Calculated properties

- reaction Rh(cod)(Cp)* → Rh(Cp)* + cod* on Rh(111) precovered with 5.1 O per nm², 1.57 nm² cell, cod: 1,5-cyclooctadiene: rev-vdW-DF2 (remark: DFT didn't follow the whole path) Rh-C distance in the transition state (breaking bond) 2.19 Å, magnitude of the transition state's imaginary frequency (rigid slab) 30 cm-1, net Bader charge on the adsorbate in the transition state 0.66 e, zero-point correction to the forward barrier 0.02 eV
- surface reaction Rh(C₂H₅)F₂_ads → RhF₂_ads + C₂H₅_ads at the Al/Rh-terminated (110) surface of RhAl: rev-vdW-DF2 Rh-C distance in the transition state (breaking bond) 2.23 Å, magnitude of the transition state's imaginary frequency (rigid slab) 160 cm-1, net Bader charge on the adsorbate in the transition state -1.62 e, zero-point correction to the forward barrier -0.05 eV